Simulation summary

We ran OFR2 on Sn2HgBi2 (I4/mmm) (remark: doubtful: it includes the strain energy of another functional's geometry) and found that its ΔEf is 0.15 eV atom⁻¹. When Au2CuGa (Fm-3m, No. 225) is calculated with PBEsol+D3 (remark: doubtful: it includes the strain energy of another functional's geometry), the ΔEf is -0.19 eV atom⁻¹. We ran HSE on Rb2KHg3Sb2 (R-3m, No. 166) (remark: doubtful: it includes the strain energy of another functional's geometry) and found that its ΔEf is -0.13 eV atom⁻¹. We ran PET-OMat-S (machine-learned potential) on In3Ga2P2As3 (Imm2, No. 44) and found that its ΔEf is -0.26 eV atom⁻¹.